Within r2SCAN, OsWRe2O12 (R-3m) is found to have a volume of 13 Å³/atom. BaGe2PN5 (Pna21) was studied in r²SCAN+rVV10, where its volume equals 13 Å³/atom.